Na8 O6 U1 in R-3, no. 148, at 300 K by r2SCAN+rVV10 -> median phonon group velocity (heat-carrying modes, κ_max direction) 2.3 km s⁻¹, median lifetime of the phonons responsible for heat conduction along the easiest heat-flow direction 13 ps
Bi2 Ca2 Se5 in P-3m1, no. 164 by r2SCAN+rVV10 -> average on-site IFC (Ca) 80 N/m, average on-site IFC (Bi) 92 N/m, average on-site IFC (Se) 79 N/m
Ca1 Cr1 F5 in C2/c, no. 15 by r2SCAN+U -> dω/dP of the highest-frequency phonon 9.5 cm-1/GPa, Grüneisen constant of the highest-frequency vibration 1.22, lowest mode gamma of vibrations at 50 cm-1 or higher -14.7, incompressibility 81 GPa
F6 Sn1 Zr1 in Fm-3m, no. 225 by r2SCAN meta-GGA -> dNN(Zr–F) 2.02 angstrom, dNN(Sn–F) 2.40 angstrom
Al1 As1 In2 Se3 in Cm, no. 8 by r2SCAN and r2SCAN+rVV10 -> high-frequency relative permittivity 7.31, ionic contribution to the dielectric constant 3.59, index of refraction 2.70, optical anisotropy Δn 0.077, below-bandgap Fresnel reflectance 0.212, αe 30.8 Å³ per formula unit
KGeON in Pca21, electrons by HSE06 + spin-orbit coupling -> Seebeck coefficient at room temperature and a carrier concentration of 1e+18 cm⁻³ -365 uV/K, Seebeck coefficient at room temperature and a carrier concentration of 1e+19 cm⁻³ -178 uV/K, Seebeck coefficient at room temperature and a carrier concentration of 1e+20 cm⁻³ -52 uV/K
double perovskite NaHoNiWO6, at 300 K by r2SCAN+U -> phonon thermal conductivity 4.3 W/m-K, lattice thermal conductivity κl in the absence of isotopic disorder 4.3 W/m-K, polycrystalline lattice thermal conductivity (100 nm grain size) 2.7 W/m-K, lattice thermal diffusivity αL 1.5 mm²/s, ρc_v 2.86 MJ/(m³ K), anharmonic phonon linewidth as a percentage of phonon frequency (weighted by heat capacity) 2.4
Na1 S2 Tb1 in R-3m, no. 166, hole carriers by HSE06 hybrid DFT -> (PF/τ)_max (300 K) 20 ×10¹⁰ W/(m K² s), (PF/τ)_max (600 K) 47 ×10¹⁰ W/(m K² s), (PF/τ)_max (900 K) 72 ×10¹⁰ W/(m K² s)
Ag1 Cd1 Cu1 S4 Si1 in I-4, no. 82, hole carriers by HSE06 + spin-orbit coupling -> (PF/τ)_max (300 K) 21 ×10¹⁰ W/(m K² s), (PF/τ)_max (600 K) 53 ×10¹⁰ W/(m K² s), (PF/τ)_max (900 K) 69 ×10¹⁰ W/(m K² s)
NbNiTe5 in Cmcm, electrons by HSE06 + spin-orbit coupling -> Seebeck coefficient at 900 K and a carrier concentration of 1e+18 cm⁻³ 0 uV/K, Seebeck coefficient at 900 K and a carrier concentration of 1e+19 cm⁻³ 0 uV/K, Seebeck coefficient at 900 K and a carrier concentration of 1e+20 cm⁻³ 1 uV/K, Seebeck coefficient at 900 K and a carrier concentration of 1e+21 cm⁻³ 0 uV/K
B4 Ba5 F2 O12 Zn2 in C2/c, no. 15, electron transport by r2SCAN + spin-orbit coupling -> Seebeck coefficient at 900 K and a carrier concentration of 1e+18 cm⁻³ -566 uV/K, Seebeck coefficient at 900 K and a carrier concentration of 1e+19 cm⁻³ -369 uV/K, Seebeck coefficient at 900 K and a carrier concentration of 1e+20 cm⁻³ -180 uV/K
ordered SnTe0.25Se0.5S0.25 in P2/m, no. 10 by r2SCAN + spin-orbit coupling (remark: The undoped crystal's own electrons and holes change the coefficient by 10 μV/K or more up to 10¹⁹ per cm³ at 300 K, up to 10²⁰ at 600 K and up to 10²⁰ at 900 K, and the second set's often at heavier doping and lower temperature too. Those values, of which some even have their sign reversed, hang on the overlap, and on giving electrons and holes the same relaxation time. r2SCAN can close a real gap. HSE06 gives these bands no gap) -> intrinsic thermopower along the third most conductive direction at room temperature -48 uV/K, intrinsic thermopower along the third most conductive direction at 600 K -47 uV/K, intrinsic thermopower along the third most conductive direction at 900 K -13 uV/K
Ca5 Ga6 O14 in Cmc21, no. 36, at 300 K by r2SCAN meta-GGA -> phonon frequency below which 50% of the heat is carried for a grain size of 100 nm 61 1/cm, phonon frequency below which 90% of the heat is carried for a grain size of 100 nm 220 1/cm
O14 P2 Pb3 W1 Zn3 in P321, no. 150 by r2SCAN meta-GGA (remark: signs depend on the cell's orientation) -> piezoelectric modulus d11 9.3 pC/N, piezoelectric modulus d14 -1.7 pC/N
Au1 O6 Rh1 Sr2 in C2/m, no. 12 by PBEsol+U -> frequency of the highest polar LO mode 690 1/cm
As1 Ba1 Cu1 in P-6m2, no. 187 by r2SCAN + spin-orbit coupling (remark: The undoped crystal's own electrons and holes change the coefficient by 10 μV/K or more up to 10¹⁸ per cm³ at 300 K, up to 10¹⁹ at 600 K and up to 10²⁰ at 900 K, and the second set's often at heavier doping and lower temperature too. Those values hang on the gap, and on giving electrons and holes the same relaxation time. r2SCAN usually makes a gap too narrow. HSE06 gives these bands a gap of 0.55 eV) -> undoped Seebeck coefficient at room temperature in the density-of-states scattering model 220 uV/K, undoped Seebeck coefficient at 600 K in the density-of-states scattering model 142 uV/K, undoped Seebeck coefficient at 900 K in the density-of-states scattering model 117 uV/K
Ag1 Bi1 O1 S1 in P4/nmm, no. 129 by r2SCAN + spin-orbit coupling (remark: The undoped crystal's own electrons and holes change the coefficient by 10 μV/K or more up to 10¹⁸ per cm³ at 600 K and up to 10¹⁹ at 900 K, and the second set's often at heavier doping and lower temperature too. Those values, of which some even have their sign reversed, hang on the gap, and on giving electrons and holes the same relaxation time. r2SCAN usually makes a gap too narrow. HSE06 gives these bands a gap of 1.12 eV) -> undoped conductivity σ divided by scattering time τ at 600 K 0.0090 ×10¹⁸ per Ω m s, undoped conductivity σ divided by scattering time τ at 900 K 0.15 ×10¹⁸ per Ω m s
Ag1 O6 Se2 Sr1 in C2/c, no. 15, at 600 K by r2SCAN meta-GGA -> lattice thermal conductivity along the a axis 0.84 W/m-K, LTC along the b-axis 1.5 W/m-K, c-axis lattice thermal conductivity 1.3 W/m-K
Sr3UO6 in P21/c by r2SCAN meta-GGA (remark: without LO-TO splitting) -> highest optical phonon frequency at Γ 710 1/cm
BiSbSe3 in Pnma by r2SCAN+rVV10 -> average on-site IFC (Bi) 92 N/m, average on-site IFC (Sb) 90 N/m, average on-site IFC (Se) 79 N/m
pyrochlore Hg2Ni2OF6, at 600 K by r2SCAN+U -> cubic-to-harmonic force ratio in percent at classical thermal displacements 28, % of heat-carrying phonon scattering from 4ph processes 20, 100 × κC/(κP + κC) 35
La3 N6 Nb2 in I4/mmm, no. 139 by r2SCAN meta-GGA -> average on-site IFC (La) 137 N/m, average on-site IFC (Nb) 384 N/m, average on-site IFC (N) 173 N/m
ordered Ga0.75Al0.25P in P-43m, no. 215 by r2SCAN + spin-orbit coupling -> undoped conductivity σ divided by scattering time τ at 900 K 0.00015 ×10¹⁸ per Ω m s
vaterite-type YBO3 in C2/c, no. 15 by r2SCAN meta-GGA -> frequency of the strongest IR mode 1008 1/cm, integrated intensity of the strongest infrared absorption band 1233 km/mol, infrared intensity sum 4721 km/mol, frequency of the highest polar LO mode 1199 1/cm